r2SCAN+rVV10 gives Ba2LaGeSe5 (space group Cmc21) a volume of 30.7 Å³/atom.
r2SCAN gives PbCdGeO5 (space group C2/c) a nearest neighbours (Ge–O) of 1.76 Å, a nearest neighbours (Pb–O) of 2.09 Å and a nearest neighbours (Cd–O) of 2.18 Å.
r2SCAN predicts that ErNiC2 (space group Amm2) has an absorption of a small sphere in water (400 to 700 nm) of 16 μm²/μm³ and an absorption of a small sphere in water (700 to 1350 nm) of 7.4 μm²/μm³.
r2SCAN gives Ti2Ru5AlB2 (space group P4/mbm) a field gradient Vzz (Ti) of -1.73 ×10²¹ V/m², a field gradient's asymmetry (Ti) of 0.11, a quadrupole coupling size (Ti) of 10.3 MHz, a highest NQR line (Ti) of 2.21 MHz, a field gradient Vzz (Al) of 0.65 ×10²¹ V/m² and a field gradient's asymmetry (Al) of 0.00.
HSE06 gives CsPbPS4 (space group Pnma) a calculated band gap of 3.20 eV.
r2SCAN+rVV10 predicts that CsAgSnCl6 (space group P312) has an electron density of states mass of 1.4 m_e, an effective density of conduction states at 300 K of 4.2e+19 per cm³, a distance to the next conduction band of 2.46 eV, a hole mass of 22 m_e, a hole density of states mass of 22 m_e and an effective density of valence states at 300 K of 2.6e+21 per cm³.
r2SCAN predicts that La2Ir4Ga3Sb (space group P-4m2) has a states at the Fermi level per eV per atom of its element (Sb 5p) of 0.53.
r2SCAN predicts that HfZrNi2Cu2In2 (space group P-4m2) has an absorption of a small sphere in water (400 to 700 nm) of 13 μm²/μm³ and an absorption of a small sphere in water (700 to 1350 nm) of 5.6 μm²/μm³.